Calculated properties

When an In atom (bonded to 6 O at 2.06 to 2.34 Å) in InGaZnO<sub>4</sub> in the amorphous state (quenched structure 4, no defects) is calculated with r²SCAN (remark: such values missed their lab check, which had only other elements; a learned potential made the glass), the quadrupole coupling C_Q of ¹¹⁵In is -261 MHz and the field-gradient asymmetry η is 0.53. When an In atom (neighbours O at 2.16, 2.21, 2.23, 2.24 and 2.37 Å; H at 1.87 Å; nearest metal Ga at 3.12 Å; 1.87 Å from the defect) at interstitial H (charge -1; as H on metal; nearest metals In at 1.9 Å, In at 2.0 Å, Ga at 2.8 Å, Ga at 3.0 Å and In at 3.5 Å) in amorphous In-Ga-Zn oxide (In:Ga:Zn = 3:2:1) is calculated with LAK on r²SCAN geometries (remark: such values missed their lab check, which had only other elements; a learned potential made the glass; the structure isn't a minimum in HSE06; usually not the lowest form at this charge), the quadrupole coupling C_Q of ¹¹⁵In is 203 MHz and the field-gradient asymmetry η is 0.88. When an In atom (bonded to 6 O; 2.90 Å from the defect) at interstitial H (charge +1; as a hydroxyl; nearest metals Ga at 2.5 Å, In at 2.7 Å, Ga at 2.8 Å, Zn at 2.8 Å and In at 2.9 Å) in amorphous In-Ga-Zn oxide (In:Ga:Zn = 2:2:1) is calculated with LAK on r²SCAN geometries (remark: such values missed their lab check, which had only other elements; a learned potential made the glass), the quadrupole coupling C_Q of ¹¹⁵In is 92 MHz. We ran r²SCAN on an In atom (bonded to 6 O; 3.72 Å from the defect) at an O vacancy holding two H (charge 0; as two H on metals; the missing O was bonded to 3 In and 1 Zn; nearest metals In at 1.9 Å, In at 2.5 Å, In at 2.5 Å, Zn at 2.6 Å and In at 3.6 Å) in amorphous In-Ga-Zn oxide (In:Ga:Zn = 5:1:3) (remark: such values missed their lab check, which had only other elements; a learned potential made the glass) and found that its quadrupole coupling C_Q of ¹¹⁵In is -57 MHz and its field-gradient asymmetry η is 0.84. We ran r²SCAN on an In atom (bonded to 6 O; 3.87 Å from the defect) at an O vacancy (charge +2; the missing O was bonded to 2 In and 1 Ga; nearest metals Ga at 2.5 Å, In at 2.5 Å, In at 2.6 Å, Ga at 2.7 Å and In at 3.4 Å) in amorphous In-Ga oxide (In:Ga = 1:1) (remark: such values missed their lab check, which had only other elements; a learned potential made the glass) and found that its quadrupole coupling C_Q of ¹¹⁵In is 94 MHz and its field-gradient asymmetry η is 0.55. We ran LAK on r²SCAN geometries on an In atom (bonded to 5 O at 2.02 to 2.27 Å) in a-In–Ga–Zn–O with cation ratio In:Ga:Zn = 2:1:1 (quenched structure 4, no defects) (remark: such values missed their lab check, which had only other elements; a learned potential made the glass) and found that its quadrupole coupling C_Q of ¹¹⁵In is -194 MHz. When an In atom (with a share of the trapped electrons; neighbours O at 2.11, 2.15 and 2.17 Å; nearest metal In at 2.71 Å; 2.01 Å from the defect) at an O vacancy holding one H (charge -1; as H on metal; the missing O was bonded to 2 In and 1 Ga; nearest metals In at 2.0 Å, In at 2.0 Å, In at 3.4 Å, In at 3.4 Å and In at 3.5 Å) in amorphous In-Ga oxide (In:Ga = 3:1) is calculated with r²SCAN (remark: such values missed their lab check, which had only other elements; a learned potential made the glass; metals trap two of the electrons, and in HSE06 such forms are almost never as stable as charge +1), the quadrupole coupling C_Q of ¹¹⁵In is -471 MHz and the field-gradient asymmetry η is 0.06. When an In atom (bonded to 6 O; 2.65 Å from the defect) at interstitial H (charge -1; as a hydroxyl; nearest metals In at 2.4 Å, In at 2.5 Å, In at 2.6 Å, In at 2.9 Å and In at 3.1 Å) in a-In–Ga–Zn–O with cation ratio In:Ga:Zn = 10:1:1 is calculated with r²SCAN (remark: such values missed their lab check, which had only other elements; a learned potential made the glass; it may ionize in a larger cell; metals trap two of the electrons, and in HSE06 such forms are almost never as stable as charge +1), the quadrupole coupling C_Q of ¹¹⁵In is 176 MHz and the field-gradient asymmetry η is 0.72. When an In atom (bonded to 5 O; 3.56 Å from the defect) at an O vacancy holding two H (charge +2; as one H on metal and a hydroxyl; the missing O was bonded to 3 In; nearest metals In at 2.1 Å, In at 2.2 Å, In at 2.9 Å, Zn at 3.5 Å and In at 3.6 Å) in In-Zn-O in the amorphous phase (In:Zn at. ratio 1:5) is calculated with r²SCAN (remark: such values missed their lab check, which had only other elements; a learned potential made the glass; the sign means little, as η is near 1), the quadrupole coupling C_Q of ¹¹⁵In is -153 MHz and the field-gradient asymmetry η is 0.95. We ran r²SCAN on an In atom (bonded to 5 O; 2.96 Å from the defect) at an O vacancy holding two H (charge 0; as two H on metals; the missing O was bonded to 2 In, 1 Ga and 1 Zn; nearest metals Ga at 2.0 Å, In at 2.4 Å, Zn at 2.4 Å, In at 2.5 Å and In at 3.2 Å) in a-In–Ga–Zn–O with cation ratio In:Ga:Zn = 4:1:1 (remark: such values missed their lab check, which had only other elements; a learned potential made the glass) and found that its quadrupole coupling C_Q of ¹¹⁵In is 65 MHz and its field-gradient asymmetry η is 0.46. When an In atom (bonded to 5 O; 2.74 Å from the defect) at an O vacancy holding two H (charge +2; as one H on metal and a hydroxyl; the missing O was bonded to 2 In and 2 Zn; nearest metals In at 2.0 Å, Zn at 2.1 Å, In at 2.7 Å, Zn at 3.3 Å and Zn at 3.4 Å) in In-Zn-O in the amorphous phase (In:Zn at. ratio 2:1) is calculated with HSE06 on r²SCAN geometries (remark: such values missed their lab check, which had only other elements; a learned potential made the glass), the quadrupole coupling C_Q of ¹¹⁵In is 333 MHz. When an In atom (neighbours O at 2.11, 2.11, 2.20, 2.21 and 2.53 Å; H at 1.79 Å; nearest metal Ga at 3.32 Å; 1.79 Å from the defect) at an O vacancy holding one H (charge -1; as H on metal; the missing O was bonded to 3 In; nearest metals In at 1.7 Å, In at 2.1 Å, In at 2.3 Å, Ga at 3.0 Å and Zn at 3.1 Å) in a-In–Ga–Zn–O with cation ratio In:Ga:Zn = 4:2:3 is calculated with LAK on r²SCAN geometries (remark: such values missed their lab check, which had only other elements; a learned potential made the glass; it may ionize in a larger cell; metals trap two of the electrons, and in HSE06 such forms are almost never as stable as charge +1), the quadrupole coupling C_Q of ¹¹⁵In is 301 MHz and the field-gradient asymmetry η is 0.70.